crystal, system, functional, remark, C 1s binding energy shift relative to C bonded to 2 O in gas-phase CO2 [eV]
bare amorphous InGaZnO4, "C atom (bonded to 2 O, and to O of the surface) of intact adsorbed CO2, coverage 0.86 per nm²", HSE06 ΔSCF on r2SCAN+rVV10 geometries, "not checked against measurements; one small patch, and a learned potential made the glass; a bond of the surface opens; less sure, as electrons probably drifted into a level that the hole pulls down", -1.82